First-principles data

HSE gives interstitial argon in cubic Sc2O3 (remark: the guest may have taken a host atom's site) a distance from the Ar atom to its nearest neighbour, Sc (charge +2) of 2.44 Å.